Task: estimate the HSE06 on r2SCAN+rVV10 geometries result for P-doped 2H-WS2 (P63/mmc, 6.25% of S sites substituted, 2.3×10²¹ cm⁻³) (bulk layered host at its undoped r2SCAN+rVV10 lattice constants, regularly spaced neutral dopants, without spin-orbit effects) (remark: this method missed its lab check).
Answer: hole conductivity effective mass 0.725 mₑ and unscreened plasma energy ħω_p 2.09 eV

Q: What does LAK on r2SCAN+rVV10 geometries give for hexagonal 2H-MoSe2 (P63/mmc) with Mo sites 4.17% occupied by Ta (6.7×10²⁰ dopants/cm³) (bulk layered host at its undoped r2SCAN+rVV10 lattice constants, regularly spaced neutral dopants, without spin-orbit effects) (remark: the same calculation in HSE06 missed its lab check; the sampled k-points may miss some valleys)?
A: The hole conductivity effective mass is 1.07 mₑ and the unscreened plasma energy ħω_p is 0.930 eV.

Q: What does TASK on r2SCAN geometries give for F-43m SiGe containing 8.7×10²⁰ cm⁻³ of B_Si defects (3.7% of Si sites) (ordered alloy phase, periodic dopants in the neutral charge state, undoped r2SCAN lattice vectors, spin-orbit effects omitted) (remark: the same calculation in HSE06 missed its lab check)?
A: The hole conductivity effective mass is 0.301 mₑ and the unscreened plasma energy ħω_p is 1.99 eV.

Task: estimate the TASK on r2SCAN geometries result for F-43m SiGe containing 8.7×10²⁰ cm⁻³ of Ga_Si defects (3.7% of Si sites) (ordered alloy phase, periodic dopants in the neutral charge state, undoped r2SCAN lattice vectors, spin-orbit effects omitted) (remark: the same calculation in HSE06 missed its lab check).
Answer: hole conductivity effective mass 0.302 mₑ and unscreened plasma energy ħω_p 1.99 eV

Q: What does r2SCAN on r2SCAN+rVV10 geometries give for hexagonal 2H-MoSe2 (P63/mmc) with Mo sites 2% occupied by V (3.2×10²⁰ dopants/cm³) (bulk layered host at its undoped r2SCAN+rVV10 lattice constants, regularly spaced neutral dopants, without spin-orbit effects) (remark: the same calculation in HSE06 missed its lab check)?
A: The hole conductivity effective mass is 1.01 mₑ and the unscreened plasma energy ħω_p is 0.665 eV.

Task: estimate the TASK on r2SCAN geometries result for F-43m SiGe containing 7.3×10²⁰ cm⁻³ of In_Si defects (3.12% of Si sites) (ordered alloy phase, periodic dopants in the neutral charge state, undoped r2SCAN lattice vectors, spin-orbit effects omitted) (remark: the same calculation in HSE06 missed its lab check).
Answer: hole conductivity effective mass 0.303 mₑ and unscreened plasma energy ħω_p 1.83 eV

Task: estimate the TASK on r2SCAN geometries result for Si (Fd-3m) with B on 3.12% of the Si sites (1.5×10²¹ cm⁻³) (periodic array of neutral dopants, at the undoped r2SCAN lattice, no spin-orbit coupling) (remark: the same calculation in HSE06 missed its lab check).
Answer: hole conductivity effective mass 0.362 mₑ and unscreened plasma energy ħω_p 2.43 eV

Task: estimate the TASK on r2SCAN geometries result for Fd-3m Si_(1−x)B_x with x = 0.463% (2.3×10²⁰ substitutional B atoms per cm³) (neutral dopants on a regular lattice, r2SCAN cell of the dopant-free crystal, SOC off) (remark: the same calculation in HSE06 missed its lab check).
Answer: hole conductivity effective mass 0.306 mₑ and unscreened plasma energy ħω_p 1.02 eV